We ran RPBE on a Ga dangling-bond centre with two As and one O neighbours near the interface of Al2O3 and cation-terminated In0.5Ga0.5As(001) (0.5 Å into the In0.5Ga0.5As from interface 2, the lower cation-terminated (001) face of In0.5Ga0.5As against Al2O3, total charge 0, reaction: Ga-F + H2O → Ga-OH + HF) (remark: one path at one site in one model; an end point may not be fully relaxed; the path dips below its start; not checked against measurements) and found that its E_rel of the initial state (ref. charge-neutral passivated site alone and free H2O) is 0.84 eV.